Crystal  Space group  Case  Functional  Remark  Result
ditantalum silicide  I4/mcm, #140  0.2 at.% Ta-rich  PBEsol + transition-state theory with r2SCAN vibrations  the same calculation in r2SCAN missed its lab check on diffusion in compounds; a lower path may exist  Arrhenius activation energy at 300 °C of the net-transport (not tracer) diffusivity of Ta (in the basal plane) 5.53 eV; log10 of the net-transport (not tracer) diffusivity of Ta in cm²/s at 100 °C (in the basal plane) -75.3; log10 of the net-transport (not tracer) diffusivity of Ta in cm²/s at 300 °C (in the basal plane) -49.2; log10 of the net-transport (not tracer) diffusivity of Ta in cm²/s at 400 °C (in the basal plane) -42.0
t-phase Hf₀.₅Zr₀.₅O₂ (P42/nmc) with 6.25% Gd (cation-site basis) and 1.56% compensating O vacancies (O-site basis)  -  polar-phase (001) in-plane lattice, ε_∥ = -1%, this phase in its lowest-energy epitaxial orientation, single quasirandom Hf₁₅Zr₁₅Gd₂O₆₃ supercell  r2SCAN+rVV10  this method missed its lab check; the tetragonal cell is distorted, and is tetragonal only on average  energy relative to the polar Pca21 film 28.7 meV per formula unit
Si dangling-bond site (backing atoms Si, Si, O) with incorporated chlorine in the vicinity of the interface of HfO₂ with (001)-oriented Si  -  0.5 Å deep in Si, interface 1, top HfO₂/Si(001) interface  HISS  one site in one model; the site was built around H, so may be tight; a lower structure may be missing; the passivant also bonds to other atoms; not checked against measurements  binding energy (positive if bound) relative to a free Cl atom (charge 0 before and after) 3.87 eV; binding energy (positive if bound) relative to a free Cl atom (Fermi level at the VBM of Si) 3.44 eV; binding energy (positive if bound) relative to a free Cl atom (Fermi level at mid-gap of Si) 3.87 eV; binding energy (positive if bound) relative to a free Cl atom (Fermi level at the CBM of Si) 3.82 eV
CoSn-type NiIn  -  no grain boundaries, completely diffuse surface scattering, orientation average  RPBE + a Boltzmann size-effect model  not checked against measurements; its bulk resistivity comes from a calculation that missed its lab check  thin-film resistivity at 295 K (5 nm thick) 48.5 μΩ cm; thin-film resistivity at 295 K (10 nm thick) 35.1 μΩ cm; thin-film resistivity at 295 K (20 nm thick) 27.6 μΩ cm; thin-film resistivity at 295 K (50 nm thick) 22.8 μΩ cm